one H2O molecule on pristine freestanding 1L InSe, in its well within the opening by r²SCAN+rVV10 (remark: an electronic state is unsure) => widening of the opening (mean in-plane move of the nearest Se atoms away from the guest) -0.11 Å, widening of the opening (mean in-plane move of the nearest In atoms away from the guest) 0.28 Å
one Kr atom on free-standing pristine hexagonal bilayer SiO2, at the transition state for passing through by r²SCAN+rVV10 => widening of the opening (mean in-plane move of the nearest O atoms away from the guest) 0.14 Å, widening of the opening (mean in-plane move of the nearest Si atoms away from the guest) 0.04 Å